Simulation summary

Cs3O5Ru [Ibam] was studied in r2SCAN meta-GGA, where its formation enthalpy equals -1.36 eV atom⁻¹. Within PBE0, KB2F7 [R-3m] is found to have a formation enthalpy of -3.07 eV atom⁻¹. Within r²SCAN+rVV10, AuNa2Sb [Cmcm] is found to have a formation enthalpy of -0.51 eV atom⁻¹. Pa2RhSb4 [P-4m2] was studied in r²SCAN+rVV10, where its formation enthalpy equals -0.72 eV atom⁻¹. Within r2SCAN meta-GGA, OsScSi [P-62m] is found to have a formation enthalpy of -0.88 eV atom⁻¹. As3Cs3Na2Si [C2/m] was studied in DFT (PBE), where its formation enthalpy equals -0.45 eV atom⁻¹. Within r2SCAN meta-GGA, Heusler MnNi2Sb is found to have a formation enthalpy of -0.19 eV atom⁻¹. Within r2SCAN meta-GGA, CdEuPt [Pnma] is found to have a formation enthalpy of -0.83 eV atom⁻¹. Within r2SCAN meta-GGA, B6IrW2 [R-3m] is found to have a formation enthalpy of -0.28 eV atom⁻¹. Within r2SCAN meta-GGA, BaGe4Pd4 [P4/mbm] is found to have a formation enthalpy of -0.53 eV atom⁻¹. Within r²SCAN+U, NiFeAlO4 [Imma] is found to have a formation enthalpy of -2.15 eV atom⁻¹. Within r2SCAN meta-GGA, AuCs2Fe2O3 [R32] is found to have a formation enthalpy of -1.32 eV atom⁻¹. MgCl2·2H2O [C2/m] was studied in r²SCAN+D3, where its formation enthalpy equals -1.50 eV atom⁻¹. In the lab, it shows a formation enthalpy of -1279.1 kJ/mol for MgCl2(H2O)2 (298 K). Within HSEsol, Ruddlesden-Popper Ba2O4Sn [I4/mmm] is found to have a formation enthalpy of -2.51 eV atom⁻¹. Within r2SCAN meta-GGA, CaLaO6Re [Aea2] is found to have a formation enthalpy of -2.68 eV atom⁻¹. Within HSE06 hybrid DFT, Al2Se3 [Cmc2_1] is found to have a formation enthalpy of -0.98 eV atom⁻¹. Measurements on Al2Se3 (phase not stated) find a formation enthalpy of -135 kcal/mol (298 K). OsSbTe [P2_1/c] was studied in r²SCAN+rVV10, where its formation enthalpy equals -0.14 eV atom⁻¹. BaO3Th [R3c] was studied in r2SCAN meta-GGA, where its formation enthalpy equals -3.63 eV atom⁻¹. Within r2SCAN meta-GGA, CGe3U5 [P6_3/mcm] is found to have a formation enthalpy of -0.40 eV atom⁻¹. F6Mg2Zn [I4_1/amd] was studied in DFT (PBE), where its formation enthalpy equals -3.09 eV atom⁻¹. Within r2SCAN meta-GGA, Mg3Na4Nb2O10 [P1] is found to have a formation enthalpy of -2.62 eV atom⁻¹. Ba2MnO6V [I4/mmm] was studied in r²SCAN+U, where its formation enthalpy equals -2.70 eV atom⁻¹. UB [Cmcm] was studied in r2SCAN meta-GGA, where its formation enthalpy equals -0.24 eV atom⁻¹. Within r²SCANh, Al2BaO7Sb2 [R32] is found to have a formation enthalpy of -2.56 eV atom⁻¹.